First-principles data

ordered Sn0.75Ge0.25S0.25Se1.75 (P3m1) by r²SCAN+D3(BJ) → a-axis lattice constant 3.749 angstrom, cell length c 24.67 angstrom
PbFAt, sheet by r2SCAN → a-axis lattice constant 4.238 angstrom, vertical distance between the top and bottom atoms 6.327 angstrom
Pd5InSe (P4/mmm), Sc_In, substitution level 1/4 by r2SCAN → a-axis lattice constant 4.048 angstrom, cell length c 7.056 angstrom, doped-site bond distance d_avg, averaged over the 12 nearest neighbours 2.816 angstrom, atomic volume change ΔΩ/Ω_0 -0.133 %
alpha-SrSiO3, B_Si (site 1 of 2), substitution level 1/6 by r2SCAN → a-axis lattice constant 12.44 angstrom, length of lattice vector b 7.154 angstrom, cell length c 10.68 angstrom, doped-site bond distance d_avg, averaged over the 4 nearest neighbours 1.466 angstrom, atomic volume change ΔΩ/Ω_0 -1.576 %
La2Cd2PSbO2 (P4mm), F_O, substitution level 1/8 by r2SCAN → a-axis lattice constant 4.284 angstrom, cell length c 9.358 angstrom, doped-site bond distance d_avg, averaged over the 4 nearest neighbours 2.548 angstrom, atomic volume change ΔΩ/Ω_0 -0.230 %
In4Al3P5Sb2 (Cm), Te_Sb (next to 3 Al and 1 In), substitution level 1/4 by r2SCAN → a-axis lattice constant 17.98 angstrom, length of lattice vector b 4.228 angstrom, cell length c 10.22 angstrom, doped-site bond distance d_avg, averaged over the 4 nearest neighbours 2.784 angstrom, atomic volume change ΔΩ/Ω_0 0.414 %
GaBP2 (P-4m2), Si_B, 25% Si-doped by r2SCAN → a-axis lattice constant 3.571 angstrom, cell length c 5.158 angstrom, doped-site bond distance d_avg, averaged over the 4 nearest neighbours 2.244 angstrom, atomic volume change ΔΩ/Ω_0 5.072 %
Pd6Cu5Ge (Immm) by r2SCAN → a-axis lattice constant 4.232 angstrom, length of lattice vector b 6.007 angstrom, cell length c 12.68 angstrom
AlSb (F-43m), Ag_Al, substitution level 1/27 by r2SCAN → a-axis lattice constant 6.181 angstrom, doped-site bond distance d_avg, averaged over the 4 nearest neighbours 2.719 angstrom, atomic volume change ΔΩ/Ω_0 0.158 %
CuTa2O6 (Immm), Al substituting for Cu (site 2 of 2), 1 in 4 by r2SCAN → a-axis lattice constant 7.440 angstrom, length of lattice vector b 7.562 angstrom, cell length c 7.551 angstrom, doped-site bond distance d_avg, averaged over the 4 nearest neighbours 1.907 angstrom, atomic volume change ΔΩ/Ω_0 -0.135 %
Nb2TiVO8 (Imm2), N substituting for O (site 1 of 4), 1 in 24 by r2SCAN → a-axis lattice constant 6.658 angstrom, length of lattice vector b 6.649 angstrom, cell length c 6.055 angstrom, doped-site bond distance d_avg, averaged over the 3 nearest neighbours 1.953 angstrom, atomic volume change ΔΩ/Ω_0 0.178 %
ScInS2 (R-3m), Pb_In, substitution level 1/7 by r2SCAN (remark: doubtful: the cells may differ in a second way, such as a distortion that only some of them made, so their differences needn't come from the stated change) → a-axis lattice constant 3.726 angstrom, cell length c 23.37 angstrom, doped-site bond distance d_avg, averaged over the 6 nearest neighbours 3.246 angstrom, atomic volume change ΔΩ/Ω_0 3.094 %
Nb5Si3 (Fmmm) by r2SCAN → a-axis lattice constant 9.308 angstrom, length of lattice vector b 9.319 angstrom, cell length c 11.88 angstrom
HfCrAlC (P-6m2), Zn_Al (next to 6 Al and 6 Cr), substitution level 1/8 by r2SCAN → a-axis lattice constant 3.109 angstrom, cell length c 13.60 angstrom, doped-site bond distance d_avg, averaged over the 12 nearest neighbours 2.953 angstrom, atomic volume change ΔΩ/Ω_0 0.226 %
Sc5InN6 (P2/m), Mg_Sc (site 3 of 3), substitution level 1/10 by r2SCAN → a-axis lattice constant 5.553 angstrom, length of lattice vector b 3.210 angstrom, cell length c 7.814 angstrom, doped-site bond distance d_avg, averaged over the 6 nearest neighbours 2.289 angstrom, atomic volume change ΔΩ/Ω_0 -0.592 %
LiLaRhSi2 (F222) by r2SCAN → a-axis lattice constant 6.008 angstrom, length of lattice vector b 6.004 angstrom, cell length c 9.900 angstrom, density 5.671 g/cm3, mean NN distance 2.609 angstrom, mean bond length at the Li site for 4-fold coordination 2.468 angstrom